Simulation summary

CaRuPtGe2 [I-4m2] / DFT (r2SCAN) / number of electrons in occupied 4d states per Ru atom 7.6 / occupied Ru 4d band center relative to the Fermi level -2.38 eV / number of electrons in occupied 5d states per Pt atom 9.0 / occupied Pt 5d band center relative to the Fermi level -4.26 eV / number of electrons in occupied 4s states per Ge atom 1.5 / occupied Ge 4s band center relative to the Fermi level -9.41 eV
intermetallic Y3Co7Cu2 [R-3m, #166] / DFT (r2SCAN) / electric field gradient Vzz at Cu -6.39 ×10²¹ V/m² / Cu quadrupolar asymmetry parameter ηQ 0.00 / abs(CQ) for Cu 34.0 MHz / frequency of the uppermost Cu NQR line 17.0 MHz